Calculated properties

Compound & Space group & System & Functional & Remark & Computed band gap [eV] \\
\hline
Cu$_2$TiIn$_3$O$_6$ & C2/m, no. 12 & - & HSE & - & 0.00 \\
C$_{12}$H$_4$I$_4$Se$_2$S$_4$ & P$\bar{1}$, no. 2 & at 6 GPa & r²SCAN+rVV10 & doubtful: the gap is so narrow that the bands may be crossed or inverted & 0.05 \\
In$_3$GaP$_2$Sb$_2$ & Pm, no. 6 & - & r²SCAN+rVV10 & - & 0.00 \\
CaNi3Si2 & P6/mmm & - & HSE & - & 0.00 \\
RbCsH$_2$Cl$_4$ & I422, no. 97 & - & HSE & - & 6.60 \\
La$_2$RbCsO$_4$ & P$\bar{6}$m2, no. 187 & - & HSE & - & 4.43 \\
B19 AuTi martensite & - & +0.75% uniaxial strain along [010] & PBEsol+DMFT & - & 0.00 \\
NiTa$_3$W$_2$ & P4/mmm, no. 123 & +4.5% shear strain between [001] and [100] & HSE & - & 0.00 \\